First-principles data

PBEsol predicts that Al4 Nb1 Zr1 (space group P6/mmm) has a formation energy per atom of -0.30 eV per atom.
r²SCAN gives SrMgZn2Al2 (space group P-3m1) a formation energy per atom of -0.21 eV per atom.
AM05 gives C2 Ti1 W1 (space group Amm2) (remark: doubtful: it includes the strain energy of another functional's geometry) a formation energy per atom of -0.18 eV per atom.
PET-MAD-S 1.6 (machine-learned potential) gives F6 H3 K2 Na1 (space group C2/m) a formation energy per atom of -2.41 eV per atom.
PBEsol predicts that Ca5 S1 Se4 (space group Immm) has a formation energy per atom of -2.08 eV per atom.
PBEsol predicts that Al2 Ga1 Sb3 (space group Imm2) has a formation energy per atom of -0.11 eV per atom.
HSE06 predicts that Au1 Pd1 Sn1 Zr1 (space group F-43m) has a formation energy per atom of -0.65 eV per atom.
r²SCAN predicts that Mo1 Se6 Ti1 V2 (space group R3) (remark: doubtful) has a formation energy per atom of -0.93 eV per atom.
vdW-DF3-opt2 gives Hf1 Ir1 Rh2 (space group P4/mmm) a formation energy per atom of -0.79 eV per atom.
HSE06 gives Hf2CS MAX phase (remark: doubtful: it includes the strain energy of another functional's geometry) a formation energy per atom of -1.47 eV per atom.
HSE06 gives cesium tantalate (CsTaO3) (space group Cmmm) a formation energy per atom of -2.49 eV per atom.
r²SCAN gives bridgmanite (magnesium metasilicate) a formation energy per atom of -2.87 eV per atom. As measured, it has a formation enthalpy of -1445.1 kJ/mol (perovskite (orthorhombic), 298 K).
AM05 predicts that Ge6 Ti2 V1 (space group C222) has a formation energy per atom of -0.46 eV per atom.
MS2 gives MgZrAuZn (space group F-43m) a formation energy per atom of -0.47 eV per atom.
HSE06 gives Cr1 Se8 V3 (space group P-3m1) (remark: doubtful: it includes the strain energy of another functional's geometry) a formation energy per atom of -0.80 eV per atom.
MS2 predicts that BaIr2P2 (space group I4/mmm) has a formation energy per atom of -0.79 eV per atom.
r²SCAN gives Cd1 O2 Se2 Sr2 Zn1 (space group Cm) a formation energy per atom of -1.92 eV per atom.
MS-B86bl gives Hf1 Si6 Ta2 (space group C222) a formation energy per atom of -0.45 eV per atom.
LDA predicts that Ga1 Ta3 (space group Pm-3n) has a formation energy per atom of -0.11 eV per atom.
PBEsol predicts that Be1 Cd1 Se2 (space group Pmn21) has a formation energy per atom of -0.64 eV per atom.
r²SCAN predicts that C3 Nb2 Zr2 (space group R3m) has a formation energy per atom of -0.77 eV per atom.
RPA@r2SCAN gives Al2 Cr1 Zn1 (space group I-4m2) a formation energy per atom of -0.09 eV per atom.
r²SCAN predicts that AuSn (space group Pnma) has a formation energy per atom of -0.10 eV per atom. Experiment gives AuSn (nickel arsenide structure, P63/mmc) a formation enthalpy of -31 kJ/mol.
r2SCAN+rVV10 predicts that Pb3 S3 Se1 Sn1 (space group Cm) has a formation energy per atom of -0.65 eV per atom.
r²SCAN gives Ba1 Ca1 Ga1 Pt1 (space group R3m) a formation energy per atom of -0.72 eV per atom.
optB86b-vdW predicts that MgAuZn (space group Imma) has a formation energy per atom of -0.35 eV per atom.
PET-OMAD-S (machine-learned potential) gives Br3 I2 In5 (space group C2/m) a formation energy per atom of -0.60 eV per atom.
r²SCAN gives Cr6 N1 (space group P-31m) a formation energy per atom of 0.26 eV per atom.
HSE06 gives Sc2GeS (space group R-3m) (remark: doubtful: it includes the strain energy of another functional's geometry) a formation energy per atom of -1.49 eV per atom.
r²SCAN predicts that Mg3 S2 Te4 Zn3 (space group P1) has a formation energy per atom of -0.92 eV per atom.
PBEsol+D3(BJ) predicts that Cu1 In1 Sn1 (space group R-3m) (remark: doubtful: it includes the strain energy of another functional's geometry) has a formation energy per atom of -0.03 eV per atom.
LDA predicts that Al1 In2 P3 (space group Cm) (remark: doubtful: it includes the strain energy of another functional's geometry) has a formation energy per atom of -0.07 eV per atom.